Simulation summary

α-cristobalite SiO2(101) at a hydroxyl coverage of 4.9 nm⁻² (one OH per silanol Si), reaction O-SiHCl2* + NH2 → O-SiCl2* + NH3 (hydrogen abstraction by a radical; following O-H* + SiHCl3 → O-SiHCl2* + HCl; the grafted Si is bonded to one O of the surface), 1.63 nm² cell; HSE06-D3(BJ)//r²SCAN+rVV10 (remark: not checked against measurements; no other adsorption site was searched); E(pre-reaction complex) − E(surface) − E(gas-phase reactant) -0.06 eV
F-Si(100) surface (2×1, 1 F on each dimer atom), etch step F2(g) → F (on a further Si and a further Si) + F (on a further Si), with the surface's Si-Si parted (the first reaction of F2 near the C-Si back bond of (*Si)CF3; once the site has reacted with 2 F2; C in place of the reacting Si atom), 1.18 nm² cell; rev-vdW-DF2//r²SCAN+rVV10 (remark: not checked against measurements); E_ads = E(surface + reactant) − E(surface) − E(reactant) -0.11 eV; ΔE_rxn from isolated reactants to product -5.42 eV